When MgGa$_2$Ge$_2$As$_2$ [R$\bar{3}$m] is calculated with r2SCAN+rVV10, the magnetic moment is 0.00 Bohr magnetons per atom. We ran r2SCAN on Sr2Tl [P-62m] and found that its magnetic moment is 0.24 Bohr magnetons per atom. When Cs$_2$Hg$_2$ZnSnSb$_4$ [P4$_2$/mcm] is calculated with HSE06, the magnetic moment is 0.00 Bohr magnetons per atom. When CaHf3C2N2 [P63/mmc] is calculated with r2SCAN, the magnetic moment is 0.00 Bohr magnetons per atom. We ran BEEF-vdW on NdAg3As [P4/nmm] (remark: 4f moments left out) and found that its magnetic moment is 0.00 Bohr magnetons per atom. We ran r2SCANh on ordered K$_{0.5}$Na$_{0.5}$HgSbTe$_3$ [Pmn2$_1$] and found that its magnetic moment is 0.00 Bohr magnetons per atom. We ran r2SCAN+U on langasite Ba$_3$Fe$_3$TaSi$_2$O$_{14}$ (remark: the magnetic order is undecided) and found that its magnetic moment is 0.22 Bohr magnetons per atom. We ran r2SCAN+rVV10 on SiC9 [Pnnm] and found that its magnetic moment is 0.00 Bohr magnetons per atom. We ran r2SCAN on SrSbO3 [R-3] and found that its magnetic moment is 0.00 Bohr magnetons per atom. We ran r2SCAN+rVV10 on Sr$_2$RuC$_{18}$H$_{18}$Br$_6$ [P$\bar{3}$] and found that its magnetic moment is 0.00 Bohr magnetons per atom. We ran PBEsol on Zr$_2$Zn [I4/mmm] and found that its magnetic moment is 0.00 Bohr magnetons per atom. We ran r2SCAN on Au$_5$Si$_3$ [C2] and found that its magnetic moment is 0.00 Bohr magnetons per atom. When Li2BaY2Sc2Te6 [R-3m] is calculated with HSE06, the magnetic moment is 0.00 Bohr magnetons per atom. We ran HSE06 on Al2SiTe [I-42d] and found that its magnetic moment is 0.00 Bohr magnetons per atom. When RhAsSe [P2$_1$3] is calculated with r2SCAN+D4, the magnetic moment is 0.00 Bohr magnetons per atom. When RbAsS2 [C2/c] is calculated with r2SCAN+rVV10, the magnetic moment is 0.00 Bohr magnetons per atom. We ran r2SCAN+U on LaCr3O6 [Pnma] and found that its magnetic moment is 0.00 Bohr magnetons per atom. We ran r2SCAN on marcasite-type FeP2 [Pnnm] and found that its magnetic moment is 0.00 Bohr magnetons per atom. When Dy$_2$IrAu [Fm$\bar{3}$m] is calculated with r2SCAN (remark: 4f moments left out), the magnetic moment is 0.00 Bohr magnetons per atom. When Y$_2$ScAlN [P4/mmm] is calculated with r2SCAN, the magnetic moment is 0.00 Bohr magnetons per atom. We ran r2SCANh on CuGe$_2$N$_3$ [Cmc2$_1$] and found that its magnetic moment is 0.00 Bohr magnetons per atom. When YTiRuO6 [P1] is calculated with r2SCAN, the magnetic moment is 0.00 Bohr magnetons per atom. We ran HSE06 on MgPa$_2$O$_6$ [C2/c] and found that its magnetic moment is 0.00 Bohr magnetons per atom. When Mg$_6$B$_2$N [P$\bar{6}$m2] is calculated with r2SCAN, the magnetic moment is 0.00 Bohr magnetons per atom.